formula	space group	case	theory	result
CdGe₂I₆	P3̄m1	strained +1.5% in shear between [112̄0] and [11̄00]	HSE06@PBE	calculated band gap 2.5 eV
NbTaO₅	P2₁/m	uniaxial strain ∥ [010]: -3.6%	HSE06@PBE	calculated smallest direct gap 4.791 eV